DFT results

[rVV10] Sn4Se5S (P2/m): volume = 26.6 Å³ per atom
[PBEsol] V5Ag (Cmmm): volume = 13.6 Å³ per atom
[HSE06] HgO2Zn (R3m, No. 160): volume = 14.4 Å³ per atom
[HSE06] Sn7Ge4Si (P3m1): volume = 29.6 Å³ per atom
[MACE-MPA-0 (machine-learned potential)] La2O3Y (P-3m1, No. 164), +1.2% (0001) biaxial strain: volume = 16.0 Å³ per atom
[HSE06] NiPdTi5V (Pmm2, No. 25): volume = 14.9 Å³ per atom
[PBEsol] AlB4N5 (Imm2, No. 44), under 3 GPa: volume = 6.6 Å³ per atom
[optB86b-vdW] half-Heusler TiPtGe (F-43m): volume = 17.7 Å³ per atom
[HSE06] Cd3Se4TeZn2 (Cm, No. 8): volume = 27.7 Å³ per atom
[optB86b-vdW] Ca2Au2PSb (P3m1), at 4 GPa: volume = 21.2 Å³ per atom
[PET-OMAD-S+D3(BJ) (machine-learned potential)] CsMgAgSe2 (Cmme): volume = 26.9 Å³ per atom
[SevenNet-l3i5 (machine-learned potential)] Cs2F6NaZn (Fm-3m, No. 225), under 16 GPa: volume = 13.4 Å³ per atom
[r²SCAN+SOC] Ge2Si2TaTi (C2/m, No. 12): volume = 15.2 Å³ per atom
[HSE06] GeIrTi (P-6m2, No. 187): volume = 14.8 Å³ per atom
[PBEsol] YLaInSn (F-43m): volume = 27.6 Å³ per atom
[r2SCAN] Cd4Mg3S5Se2 (R3m, No. 160): volume = 25.2 Å³ per atom
[HSE06] SrLaO4 (Cm), +1.5% biaxial strain in the (100) plane: volume = 16.8 Å³ per atom
[MACE-MPA-0 (machine-learned potential)] Br3Cs2Rb (P-3m1, No. 164): volume = 47.2 Å³ per atom
[PET-OMat-S (machine-learned potential)] Ga4Pt3Y (P4/mmm, No. 123): volume = 18.7 Å³ per atom
[r²SCAN50] In6GaAs7 (R3m): volume = 26.6 Å³ per atom
[r²SCAN+D3(BJ)-ATM] AlBInP3 (Pmn2_1, No. 31): volume = 18.5 Å³ per atom
[HSE06] Cu4Si2Te5S (Cm): volume = 24.7 Å³ per atom
[LDA] Co2HfSi2 (I4/mmm, No. 139), under 4 GPa: volume = 12.4 Å³ per atom
[PBEsol] Sr2Zn3 (P-3m1): volume = 28.7 Å³ per atom
[r²SCAN50+SOC] BeCu2SnTe4 (I-4, No. 82): volume = 26.9 Å³ per atom
[PBEsol] MoTaW6 (P4/mmm, No. 123): volume = 15.8 Å³ per atom
[PBEsol] AgRbSeTe2 (C2/c, No. 15): volume = 31.6 Å³ per atom
[r2SCAN] Au4Nb (I4/m, No. 87), uniaxial strain ε = -2.4% along [001]: volume = 17.4 Å³ per atom
[r2SCAN] BaMnSn (P4/nmm): volume = 31.2 Å³ per atom
[MACE-MPA-0 (machine-learned potential)] Cu3In2 (P-3m1, No. 164): volume = 17.3 Å³ per atom
[PBEsol] CrK2O2 (P-3m1, No. 164): volume = 18.7 Å³ per atom
[optPBE-vdW] F4La2S2Sr (I4/mmm, No. 139): volume = 18.5 Å³ per atom